Simulation summary

| crystal | space group | system | method | remark | result |
|---|---|---|---|---|---|
| Mn₂Zn₆As₂Te₅ | P4₂/nmc | - | r²SCAN+rVV10 | - | ρ 5.64 g/cm^3; E_compound − E_competing phases 16 meV/atom; energy of cohesion 2.84 eV atom⁻¹ |
| (010)-oriented beta-potassium silyl surface | Pnma | - | r2SCAN | - | specific surface energy 0.18 J m⁻² |
| TaNb3Mn8Sn4 | Pm-3m | (310) surface | r2SCAN | - | specific surface energy 1.56 J m⁻² |
| ScBe4C2N | R3m | - | HSE06 | - | calculated minimum direct band gap 2.70 eV |
| TaNiN₂ | C2/m | - | r2SCAN | - | ρ 9.10 g/cm^3; E_compound − E_competing phases 206 meV/atom; energy of cohesion 6.19 eV atom⁻¹; Fermi-level density of states 0.03 per eV per atom |
| HfCu₂O₃ | P6₃cm | - | r2SCAN | - | calculated minimum direct band gap 1.85 eV |
| Ta₂ZrC₂ | R3̄m | - | r2SCAN | - | formation energy per atom -0.80 eV atom⁻¹ |
| YSrO₂ | P2₁/m | - | r2SCAN | - | ρ 4.61 g/cm^3; E_compound − E_competing phases 72 meV/atom; energy of cohesion 6.00 eV atom⁻¹; Fermi-level density of states 0.09 per eV per atom |
| (010)-oriented V₂LaLiO₆ surface | Cmmm | - | r2SCAN | - | specific surface energy 1.06 J m⁻² |
| AlTiS3 | R32 | no spin | r²SCAN+rVV10 | - | ρ 3.22 g/cm^3; energy of cohesion 4.92 eV atom⁻¹; Fermi-level density of states 0.35 per eV per atom |
| antiperovskite manganese copper nitride | - | - | r2SCAN | - | ρ 6.60 g/cm^3; E_compound − E_competing phases 24 meV/atom; energy of cohesion 4.00 eV atom⁻¹; Fermi-level density of states 0.29 per eV per atom |
| Ta₃YN₆ | C2/m | - | r2SCAN | - | formation energy per atom -1.32 eV atom⁻¹ |
| VTiCa₂N₄ | P4mm | double counting: fixed, bands: pbesol, kelvin: 600 | PBEsol+DMFT at 600 K with a fixed double counting | - | share of the density of states projected onto magnetic ions at the poorer gap edge in dynamical mean-field theory (0 if there is no gap or a wide band sets it) 0.00 % |
| double perovskite RuCrSr₂O₆ | Fm3̄m | - | r2SCAN | - | calculated minimum direct band gap 0.91 eV |
| AuNiTe | P4/nmm | - | r²SCAN+rVV10 | - | formation energy per atom 0.08 eV atom⁻¹ |
| Li4CoFeS4 | I-4 | - | r2SCAN | - | volume 16.7 Å3/atom |
| MnTi | Pm3̄m | - | r2SCAN | - | volume 13.9 Å3/atom |
| TiGaSc₂O₆ | Pna2₁ | - | r²SCAN+U | the magnetic order is undecided | net spin moment 0.10 μ_B/atom |
| Fe4Pd | I4/mmm | - | r2SCAN | - | ρ 8.68 g/cm^3; E_compound − E_competing phases 11 meV/atom; energy of cohesion 4.60 eV atom⁻¹; Fermi-level density of states 0.53 per eV per atom |
| La5As4H | I4/m | - | r2SCAN | - | elastic shear modulus 35.4 GPa; elastic modulus 89 GPa |
| Sn₃IrFe₄Ta₂Ti | I4̄m2 | - | r2SCAN | - | net spin moment 0.00 μ_B/atom |
| VRhS₄ | Cm | - | r²SCAN+rVV10 | - | ρ 4.43 g/cm^3; E_compound − E_competing phases 46 meV/atom; energy of cohesion 4.64 eV atom⁻¹; Fermi-level density of states 0.06 per eV per atom |
| VO | C2/m | - | r2SCAN | - | elastic shear modulus 100 GPa; elastic modulus 252 GPa |
| TiSrO₂ | R3̄m | - | r²SCAN+U | - | volume 13.3 Å3/atom |